First-principles data

Calculations on a Zn atom (bonded to 4 O at 1.94 to 2.01 Å) in a-InGaZnO4 cooled at a rate of 3 × 10¹² K/s (defect-free, quenched sample 4) with LAK on r²SCAN geometries (remark: such values missed their lab check; a learned potential made the glass) yield a quadrupole coupling C_Q of ⁶⁷Zn of 18.0 MHz.